Na2B14P2O5N14H2 (P-1, #2)
functional: G0W0@r2SCAN
theoretical smallest vertical QP gap minus fundamental QP gap (G₀W₀ without e–h interaction): 0.09 eV

chalcopyrite GaAlP2
functional: G0W0@r2SCAN
theoretical smallest vertical QP gap minus fundamental QP gap (G₀W₀ without e–h interaction): 0.00 eV